- the third transition state in the aqueous cleavage of the Mo-O bond of MoO2(OH)-OMoO2OH (a cluster model of MoO3) by H2O2 (keeping its O-O bond), 3 further explicit waters, etchant at 1 mol/L, a path on which the metal first binds the new group; at this point: H transfer: B3LYP-D4/C-PCM r(Mo–O_leaving) 1.915 angstrom, magnitude of the imaginary frequency ν‡ 752 cm⁻¹
- the gas-phase reaction MoO2(acac)2 + SiH3NHSiH3 → MoO2(N(SiH3)2)(acac) + Hacac, second reactant: a molecular model of an imide bridge; surface modeled: silicon nitride; Hacac: acetylacetone (enol), acac: acetylacetonate: ωB97X-D3(BJ) R_Mo–O (reacting bond in reactant 1) 2.00 angstrom, Mayer bond order in reactant 1 of the Mo–O bond involved in the reaction 0.95, q(Mo) (Hirshfeld, reactant 1) 0.93 e, reacting H-N bond distance in reactant 2 1.01 angstrom, Mayer's bond order for the reacting hydrogen-nitrogen bond in the second-listed reactant 0.91